Calculated properties

## gaseous SeO(OH)2⁺, doublet, cation of: dihydroxooxoselenium
ωB97X-D3(BJ) results
shortest Se-O distance (center to ligand): 1.690 Å
longest Se-O distance (center to ligand): 1.717 Å
smallest O-Se-O angle: 96 degrees
largest O-Se-O angle: 105 degrees

## gaseous Se(OH)(OMe)⁻, doublet, anion of: hydroxo(methoxo)selenium
ωB97X-D3(BJ) results
shortest Se-O distance (center to ligand): 1.993 Å
longest Se-O distance (center to ligand): 2.005 Å
O-Se-O angle: 161 degrees